Cs2PtF6 (P-3m1) | r2SCAN | rms vibrational amplitude of cesium along a single axis at T = 0 K 0.047 Å | rms vibrational amplitude of platinum along a single axis at T = 0 K 0.035 Å | rms vibrational amplitude of fluorine along a single axis at T = 0 K 0.070 Å
C-type dysprosium oxide | r2SCAN | centre of the most intense infrared absorption band 280 1/cm | intensity of the strongest IR band 1684 km/mol | total infrared absorption intensity 3890 km/mol | highest polar LO phonon frequency 606 1/cm
hafnium nitride iodide (R-3m, No. 166), calculated at 600 K | r²SCAN+rVV10 | lattice contribution to the thermal conductivity parallel to a 8.8 W/m-K | lattice thermal conductivity along the b axis 8.8 W/m-K | phonon thermal conductivity parallel to c 0.66 W/m-K
SrPdSi (P213), holes | r²SCAN+SOC (remark: The undoped crystal's own electrons and holes change the coefficient by 10 μV/K or more up to 10²¹ per cm³ at 300 K, up to 10²¹ at 600 K and up to 10²¹ at 900 K, and the second set's often at heavier doping and lower temperature too. Those values hang on the overlap, and on giving electrons and holes the same relaxation time. HSE06 gives these bands no gap) | Seebeck coefficient at 900 K and a carrier concentration of 1e+18 cm⁻³ 28 μV K⁻¹ | Seebeck coefficient at 900 K and a carrier concentration of 1e+19 cm⁻³ 28 μV K⁻¹ | Seebeck coefficient at 900 K and a carrier concentration of 1e+20 cm⁻³ 28 μV K⁻¹ | Seebeck coefficient at 900 K and a carrier concentration of 1e+21 cm⁻³ 29 μV K⁻¹